Calculated properties

compound, theory, remark, adatom–Pd bond length (shortest) at the most stable site [Å], "adatom z coordinate at its ground-state site, with the clean surface's topmost atom at z = 0 [Å]", net atomic charge from Bader analysis at the most stable site [e], size of the adatom's Hirshfeld spin moment at its lowest-energy binding site [Bohr magnetons]
"single Mo adatom on Pd(1 ML, pseudomorphic)/Cu(100)", r²SCAN+rVV10, "the adatom is metastable, as it's lower once it enters or rearranges the surface; the adatom is partly embedded, or the surface buckles under it; functionals disagree on its spin; the added element's arrangement is assumed", 2.52, 1.65, 0.76, 2.85
a single Co adatom on Pd(100), PBEsol, -, 2.39, 1.34, 0.42, 2.35